Computed values

Q: What does r2SCAN meta-GGA give for W segregated at the Σ3 (112)[1-10] symmetric tilt grain boundary in fcc Cu (solute concentration at the boundary of 1 atom/0.63 nm²) (remark: not checked against measurements)?
A: The FS segregation energy with the solute in its most stable site on either fracture surface, substitutional site in bulk Cu as zero (negative = bound) is -0.08 eV.

Task: estimate the r2SCAN meta-GGA result for Ir at the coincidence interface between Cu(111) and bcc Ta(110) (area per solute 0.78 nm², surface cell ratio 14:10, relative rotation 10.2°, residual Ta strain 3.1% / -2.7%) (remark: not checked against measurements; an idealized interface, with no sites tried inside the Ta; the conductor would break within itself first).
Answer: ΔE_seg (free surface) for a solute moving from a bulk Cu substitutional site onto the Cu fracture surface, negative if bound 0.16 eV